Simulation summary

AM05 predicts that cubic Co4ZrMg (space group #216) has a DOS near E_F (about ±0.2 eV) of 1.322 states/eV per atom, a DOS spin polarization near E_F of -49.80 % and a largest local spin magnetic moment μ_spin of 0.845 μ_B. vdW-DF3-opt2 predicts that VGa (space group Cmcm) has a DOS near E_F (about ±0.2 eV) of 0.590 states/eV per atom and a mean Fermi speed of 2.864 10⁵ m/s. r2SCAN+rVV10 predicts that monoclinic PbH4 (space group #15) (at 8 GPa) has a DOS near E_F (about ±0.2 eV) of 0.055 states/eV per atom. GGA-PBEsol gives rhombohedral IrSrGe2 (space group #166) (+1.5% biaxial strain in the (0001) plane) a DOS near E_F (about ±0.2 eV) of 0.659 states/eV per atom, a mean Fermi speed of 4.035 10⁵ m/s, a strain-induced change in total energy of 6.196 meV atom⁻¹ and an average in-plane stress (tensile positive) of 3.194 GPa. HSE06 hybrid DFT predicts that orthorhombic Ni4CoMn (space group #25) (at 20 GPa) has a DOS near E_F (about ±0.2 eV) of 0.302 states/eV per atom, a DOS spin polarization near E_F of -33.91 % and a largest local spin magnetic moment μ_spin of 3.839 μ_B. MS2 gives trigonal Sn2Co2Si (space group #164) a DOS near E_F (about ±0.2 eV) of 0.590 states/eV per atom. GGA-PBEsol predicts that tetragonal SnNi6Ta (space group #123) (-2% biaxial strain in the (110) plane) has a DOS near E_F (about ±0.2 eV) of 0.555 states/eV per atom, a strain-induced change in total energy of 12.24 meV atom⁻¹ and an average in-plane stress (tensile positive) of -8.193 GPa. r2SCAN meta-GGA gives tetragonal Zn2MnBa2As2O2 (space group #139) (-1% biaxial strain in the (001) plane) a DOS near E_F (about ±0.2 eV) of 0.056 states/eV per atom, a DOS spin polarization near E_F of 35.42 %, a largest local spin magnetic moment μ_spin of 4.147 μ_B, a strain-induced change in total energy of 2.059 meV atom⁻¹ and an average in-plane stress (tensile positive) of -1.734 GPa. r2SCAN+SOC gives rhombohedral CuAu (space group #166) a DOS near E_F (about ±0.2 eV) of 0.293 states/eV per atom and a mean Fermi speed of 11.27 10⁵ m/s. vdW-DF-cx predicts that orthorhombic Al3CuAgPt (space group #25) has a DOS near E_F (about ±0.2 eV) of 0.387 states/eV per atom. SCAN predicts that orthorhombic WTa2CO2 (space group #38) (on the lattice of Ta2WCN2) has a DOS near E_F (about ±0.2 eV) of 0.509 states/eV per atom. AM05+SOC gives rhombohedral AlPd2La (space group #166) a DOS near E_F (about ±0.2 eV) of 0.578 states/eV per atom. vdW-DF-cx gives YTiRu2 (space group P4/mmm) a DOS near E_F (about ±0.2 eV) of 0.465 states/eV per atom and a mean Fermi speed of 6.052 10⁵ m/s. r2SCAN+SOC predicts that tetragonal ZnAu2LaSi (space group #119) has a DOS near E_F (about ±0.2 eV) of 0.383 states/eV per atom. WC predicts that TaWIr6 (space group P4/mmm) has a DOS near E_F (about ±0.2 eV) of 0.426 states/eV per atom. HSE06 hybrid DFT predicts that cubic Nb2SrBaO6 (space group #225) (at 10 GPa) has a DOS near E_F (about ±0.2 eV) of 0.193 states/eV per atom. r2SCAN meta-GGA predicts that monoclinic AgRh2La2 (space group #10) (-1.2% biaxial strain in the (001) plane) has a DOS near E_F (about ±0.2 eV) of 0.507 states/eV per atom, a strain-induced change in total energy of 3.400 meV atom⁻¹ and an average in-plane stress (tensile positive) of -2.061 GPa. MS-PBEl gives tetragonal Ir2LiGe2 (space group #139) a DOS near E_F (about ±0.2 eV) of 0.414 states/eV per atom. HSEsol+SOC gives trigonal Ge3S3Se2Te (space group #156) (on the lattice of Hf3S3Se2Te) a DOS near E_F (about ±0.2 eV) of 0.280 states/eV per atom. PBEsol+SOC gives TlMnF6 (space group R-3) a DOS near E_F (about ±0.2 eV) of 0.304 states/eV per atom, a largest local spin magnetic moment μ_spin of 3.479 μ_B and a maximum absolute site-resolved orbital moment m_orb of 0.025 μ_B. DFT-LDA gives cubic GaCoFeV (space group #216) (-0.8% biaxial strain in the (001) plane) a DOS near E_F (about ±0.2 eV) of 1.034 states/eV per atom, a mean Fermi speed of 1.389 10⁵ m/s, a DOS spin polarization near E_F of 51.86 % and a largest local spin magnetic moment μ_spin of 0.460 μ_B. BLYP predicts that tetragonal CuPtMg4 (space group #97) (remark: doubtful) has a DOS near E_F (about ±0.2 eV) of 0.472 states/eV per atom. r2SCAN+rVV10 gives tetragonal Ru3Zr2Hf (space group #123) (-1.5% uniaxial strain along [001]) a DOS near E_F (about ±0.2 eV) of 0.242 states/eV per atom. GGA-PBEsol gives Heusler MnIr2Al (space group Fm-3m) a DOS near E_F (about ±0.2 eV) of 0.603 states/eV per atom, a mean Fermi speed of 2.457 10⁵ m/s, a DOS spin polarization near E_F of 97.92 % and a largest local spin magnetic moment μ_spin of 3.366 μ_B.